Computed values

Q: What does HSE06 give for a neutral O vacancy (site 4 of 4) in KH3Cu2S2O10 (space group C2/m) (36-atom cell, from the pure elements)?
A: The defect formation enthalpy ΔHf is 3.05 eV.